According to transition-state theory on r2SCAN+rVV10 (no better than guessing on published processes), the initial uptake of tricarbonyl(trimethylenemethane)ruthenium after the inhibitor 3-hexyne (100 Pa; a layer with a one-molecule gap in each cell wherever it stays) on clean Mo(110) vs. amorphous SiO$_2$ with 4.1 OH/nm² (at 10 Pa precursor) (remark: this method missed its lab check on sticking probabilities; first steps on ideal surfaces, not a film's selectivity; one patch of a glass that a learned potential made; the limits are for a further step that takes 1 s or no time; the reference surface relaxed to a lower form; the slab has a lower form; this approach missed its lab check on selectivity; uptake on Mo(110) is rough) has a lower estimate of log10 of the relative uptake rate, Mo(110) vs. SiO$_2$, at T = 250 °C of 4.8, a lower estimate of log10 of the relative uptake rate, Mo(110) vs. SiO$_2$, at T = 350 °C of 3.8, a log10(uptake rate on Mo(110) / uptake rate on SiO$_2$) at 250 °C, upper limit of 8.8 and a log10(uptake rate on Mo(110) / uptake rate on SiO$_2$) at 350 °C, upper limit of 10.3.